Simulation summary

Within DFT (r2SCAN), an O atom (bonded to 2 In and 2 Zn; 3.64 Å from the defect) at an O vacancy holding one H (charge +1; as H on metal; the missing O was bonded to 1 Ga and 2 Zn; nearest metals Ga at 1.5 Å, Zn at 2.0 Å, Zn at 2.6 Å, Ga at 2.9 Å and Ga at 2.9 Å) in a-InGaZnO4 cooled at a rate of 3 × 10¹² K/s (remark: such values missed their lab check; a learned potential made the glass; includes a lasting rearrangement of the glass) is found to have a ¹⁷O quadrupole coupling constant (C_Q) of -2.08 MHz and an electric field gradient asymmetry parameter of 0.56.